Simulation summary

compound & symmetry & case & theory & remark & calculated energy band gap [eV] & measured \\
\hline
CsRbMgPb & Ama2 & on the lattice of CsKMgPb & HSE12s & - & 0.28 & - \\
MgHg$_2$SeTe$_2$ & Immm, #71 & in the unit cell of MgCd$_2$SeTe$_2$ & HSEsol & - & 0.00 & - \\
Ba$_2$Cd$_2$Sb$_2$O & I4/mmm, #139 & in the unit cell of Ba$_2$Sr$_2$Sb$_2$O & HSE & - & 0.00 & - \\
C7H4BrNS & P21, #4 & at 4.5 GPa & optB88-vdW & - & 2.19 & - \\
Ge$_2$H$_4$O$_2$SSe & Pc, #7 & - & GAM & - & 2.31 & - \\
Mg$_8$Al & I4/mmm, #139 & - & HSE & - & 0.00 & - \\
Rb2MnI4 & I4/mmm & - & HSE & not the ground state & 2.81 & - \\
VTe$_2$ & P6$_3$mc, #186 & P = 0.5 GPa & rev-vdW-DF2+SOC & - & 0.00 & - \\
BaSnO$_3$ & R$\bar{3}$, #148 & P = 10 GPa & QSGW & - & 6.02 & BaSnO3 (perovskite, Pm-3m) at ambient pressure: band gap = 3.1 eV \\
CdHgZn$_4$S$_6$ & P3m1, #156 & - & evGW0@r²SCAN & - & 1.90 & - \\
C$_4$H$_8$N$_2$O$_2$Se & P$\bar{1}$, #2 & (010) plane strained biaxially by +1%, remaining dimensions unchanged & PBEsol+D3(BJ) & - & 2.43 & - \\
GaAlSb2 & P-4m2 & P-4m2 order with 67% unlike pairs & HSE & - & 1.07 & - \\